Computed values

Formula; System; Functional; Remark; Result
PhEt adsorbed on hydroxylated α-Al2O3(0001), with 15.3 bridging OH per nm²; molecularly adsorbed at 0.73 per nm²; r2SCAN+rVV10; -; "q_ads (Bader, net) 0.02 e; vacuum level shift upon adsorption -0.03 eV"
CH2C(O)CHC(C)O adsorbed on Rh(211); -; rev-vdW-DF2; -; "total net Bader charge summed over the adsorbate atoms -1.05 e; change in work function due to adsorption of one adsorbate per 1.07 nm² -0.12 eV; maximum harmonic vibrational wavenumber of the adsorbate 3053 cm⁻¹"
H2O adsorbed on bare Ru(0001); coverage 0.99 per nm², intact; r2SCAN+rVV10; -; "q_ads (Bader, net) 0.03 e; adsorbate-induced work-function shift, Δφ -0.53 eV"
(benzene)(1,3-cyclohexadiene)ruthenium adsorbed on bare α-MoO3(010); molecularly adsorbed at 0.77 per nm²; r2SCAN+rVV10; "the program warned about an electronic state; the gap nearly closes, so it's sensitive to the cell and method"; "q_ads (Bader, net) 0.96 e; vacuum level shift upon adsorption -3.01 eV; modulus of the adsorbate's Hirshfeld-projected spin magnetic moment 1.00 μ_B"
Al(CH3)3Cl on the mixed aluminum/nickel-terminated NiAl (110) surface; -; rev-vdW-DF2; -; "total net Bader charge summed over the adsorbate atoms -0.78 e; change in work function due to adsorption of one adsorbate per 0.94 nm² -0.26 eV; maximum harmonic vibrational wavenumber of the adsorbate 3060 cm⁻¹"
BuNH2 adsorbed on W(110), with half a layer of O in threefold hollows (2×1); molecularly adsorbed at 0.88 per nm²; r2SCAN+rVV10; -; "q_ads (Bader, net) 0.12 e; adsorbate-induced work-function shift, Δφ -1.06 eV"
O adatom on a bare In0.5Ga0.5As(110) slab; θ = 0.69 nm⁻²; r2SCAN+rVV10; "the alloy is an ordered stand-in; a bond of the surface opens"; "q_ads (Bader, net) -1.22 e; vacuum level shift upon adsorption 0.03 eV; modulus of the adsorbate's Hirshfeld-projected spin magnetic moment 0.00 μ_B"
1,3-dimethylimidazol-2-ylidene adsorbed on hydroxylated monoclinic ZrO2(-111), with 4.5 bridging OH per nm²; molecularly adsorbed at 0.75 per nm²; r2SCAN+rVV10; a bond of the surface opens; "q_ads (Bader, net) 0.12 e; vacuum level shift upon adsorption -0.86 eV"
SiI2CH2CHCH2 adsorbed on Ni/Si-terminated NiSi(111); -; rev-vdW-DF2; -; "total net Bader charge summed over the adsorbate atoms -1.09 e; change in work function due to adsorption of one adsorbate per 1.16 nm² -0.47 eV; maximum harmonic vibrational wavenumber of the adsorbate 2982 cm⁻¹"
CH4 adsorbed on the Mo(321) surface precovered with 5.4 × 10^14 C atoms/cm²; lateral cell area: 1.11 nm²; rev-vdW-DF2; "the surface itself rearranges; the layer rearranges into a lower form than its reference; the layer has a lower arrangement that the search missed"; "total net Bader charge summed over the adsorbate atoms -0.03 e; ΔWF on adsorption -0.44 eV; maximum harmonic vibrational wavenumber of the adsorbate 3076 cm⁻¹"
CCHCHC adsorbed on Si/Ti-terminated C54-TiSi2(131) (axes a < b < c); -; rev-vdW-DF2; -; "total net Bader charge summed over the adsorbate atoms -2.90 e; change in work function due to adsorption of one adsorbate per 1.11 nm² -0.07 eV; maximum harmonic vibrational wavenumber of the adsorbate 3022 cm⁻¹"
hexafluorobutadiene adsorbed on a free monolayer of WSe2; molecularly adsorbed at 0.66 per nm²; r2SCAN+rVV10; -; "q_ads (Bader, net) -0.04 e; vacuum level shift upon adsorption -0.06 eV"
AlMe2Cl adsorbed on bare Ge(111), with adatoms and rest atoms (2×2); molecularly adsorbed at 0.60 per nm²; r2SCAN+rVV10; -; "q_ads (Bader, net) -0.04 e; vacuum level shift upon adsorption 0.44 eV"
atomic oxygen adsorbed on copper (111); -; rev-vdW-DF2; -; "total net Bader charge summed over the adsorbate atoms -0.94 e; change in work function due to adsorption of one adsorbate per 0.9 nm² 0.22 eV; maximum harmonic vibrational wavenumber of the adsorbate 438 cm⁻¹"
H2 adsorbed on α-cristobalite SiO2(101) with 2.4 OSiMe3 and 2.4 OH per nm²; coverage 0.61 per nm², intact; r2SCAN+rVV10; one of several forms of this termination; "q_ads (Bader, net) 0.00 e; vacuum level shift upon adsorption 0.00 eV"
TiCpN adsorbed on N/Ti-terminated TiN(100); -; rev-vdW-DF2; -; "total net Bader charge summed over the adsorbate atoms -0.36 e; change in work function due to adsorption of one adsorbate per 1.07 nm² 0.50 eV; maximum harmonic vibrational wavenumber of the adsorbate 3151 cm⁻¹"